Computed values

Within PBE, ordered GdGa0.5Al0.5O3 (space group R-3, #148) is found to have a density of 7.619 g/cm³, a mean distance to the nearest neighbour of 1.996 Å, a lattice constant a of 5.430 Å, a lattice constant c of 12.99 Å and a mean distance from the Gd site to its 6 nearest neighbours of 2.475 Å. Within PBE, Al4TeSe2S (space group Cm) is found to have a density of 3.511 g/cm³, a mean distance to the nearest neighbour of 2.510 Å, a lattice constant a of 11.14 Å, a lattice constant b of 6.154 Å, a lattice constant c of 7.984 Å and a β of the conventional cell of 132.6 °. Cd3O2S (space group P-3m1, #164) was studied in PBEsol, where its density equals 7.349 g/cm³, its mean distance to the nearest neighbour equals 2.437 Å, its lattice constant a equals 3.495 Å, its lattice constant c equals 8.573 Å and its mean distance from the Cd site to its 6 nearest neighbours equals 2.477 Å. Experimentally, unstrained AuCd (trigonal, P31m) has a density of 14.02 g/cm³ (298 K, X-ray density, X-ray diffraction). Within r2SCAN, B2 AuCd ((110) plane strained biaxially by +0.5%) is found to have a density of 13.50 g/cm³, a mean distance to the nearest neighbour of 2.904 Å, a shortest distance from Au to its first shell of neighbours of 2.904 Å, a longest distance from Au to its first shell of neighbours of 2.922 Å and a strain normal to the (110) plane of -0.449 %.